Calculated properties

Crystal  Case  Method  Remark  Result
a-InGaZnO (In:Ga:Zn = 1:1:2)  O atom (of a hydroxyl; neighbours Zn at 1.99 Å (which has 4 O), In at 2.27 Å (6 O), In at 2.36 Å (6 O); H at 0.967 Å; 0.97 Å from the defect) at interstitial H (charge +1; as a hydroxyl; nearest metals Zn at 2.4 Å, In at 2.6 Å, In at 2.7 Å, Zn at 2.9 Å and Zn at 3.0 Å)  r2SCAN with a full core hole  such values missed their lab check; a learned potential made the glass  change in oxygen K-edge X-ray absorption onset energy from that of the same atom without the defect 2.10 eV; O K-edge XANES centroid shift (same atom, with defect minus without) 0.68 eV
amorphous SiO2 with 4.1 OH per nm²  reaction O-H* + O-GaCl2* → (O)2GaCl* + HCl (later ligand exchange; following O-H* + GaCl3 → O-GaCl2* + HCl; the grafted Ga is bonded to one O and one OH of the surface), 1.45 nm² cell  r2SCAN+rVV10  one patch of a glass that a learned potential made; other bonds change too  zero-point correction to the reaction energy to the separated products -0.14 eV
corundum (alumina)  W_{Al}, net spin 0 μB at charge +3 and 1 μB at charge +2  DFT-HSE06  a lower state was found; such energies were too low in their lab check  vertical transition energy for radiative electron capture, initial charge state +3 4.57 eV; E_abs for electron photoemission to the conduction band from q = +2 (vertical) 7.02 eV; vertical emission energy for radiative hole capture at charge state +2 1.10 eV; vertical hole photoionization energy of the defect in charge state +3 3.54 eV
Zr substituting for Hf at the (-111) twin boundary in monoclinic HfO2  substituting for Hf 0.8 Å from the boundary plane, charge 0, one solute atom per 1.32 nm²  DFT-r2SCAN  not checked against measurements  segregation energy from substitutional solution in the HfO2 bulk (negative when the solute is bound) -0.05 eV